Calculations on ZnHg2Mg2S5 [R3m, No. 160] with DFT (PBEsol) yield an E_f of -0.77 eV/atom.

With DFT-LDA, we obtain for GeSi2 [P3m1, No. 156] (remark: doubtful: it includes the strain energy of another functional's geometry) an E_f of 0.02 eV/atom.

With DFT-LDA, we obtain for Sr2Ca3Ir2 [C2/m] an E_f of -0.25 eV/atom.

With r2SCAN meta-GGA, we obtain for In2CoAu2Ag [P3m1, No. 156] an E_f of 0.11 eV/atom.

Calculations on a sheet of SnGeBi4Se8 with DFT-LDA yield an E_f of -0.29 eV/atom.

Calculations on NiCoFeV [Pmmm, No. 47] with DFT (PBEsol) (remark: doubtful) yield an E_f of -0.21 eV/atom.

With DFT (PBEsol), we obtain for AlCo2Ge [Fm-3m, No. 225] an E_f of -0.41 eV/atom.

With MACE-MPA-0 (machine-learned potential), we obtain for CdPb4Se2Te3 [R3m, No. 160] an E_f of -0.45 eV/atom.